Calculated properties

Within HSE06 with spin-orbit coupling, NaMgBi (space group P4/nmm, tetragonal) is found to have an Eg,dir − Eg (HSE06+SOC) of 0.00 eV and a decrease in the HSE06 bandgap on including SOC of 0.61 eV.
Within HSE06 with spin-orbit coupling, CaLu2Ag2S5 (space group R3m, rhombohedral) is found to have an Eg,dir − Eg (HSE06+SOC) of 0.52 eV and a decrease in the HSE06 bandgap on including SOC of 0.02 eV.